DFT results

LaZn5 (space group Cmmm) / r2SCAN / plasma energy ħω_p: 4.89 eV / rms band velocity at the Fermi level: 6.67 ×10⁵ m/s / bulk resistivity × electron mean free path: 14.7 ×10⁻¹⁶ Ω m² / min. plasma freq.: 4.54 eV / maximum plasma energy ħω_p: 5.47 eV / ρ0λ along the best axis: 12.3 ×10⁻¹⁶ Ω m²
In5MgLa6 (space group Cmmm) / r2SCAN / plasma energy ħω_p: 2.43 eV / rms band velocity at the Fermi level: 3.34 ×10⁵ m/s / bulk resistivity × electron mean free path: 32.6 ×10⁻¹⁶ Ω m² / min. plasma freq.: 2.27 eV / maximum plasma energy ħω_p: 2.58 eV / ρ0λ along the best axis: 30.3 ×10⁻¹⁶ Ω m²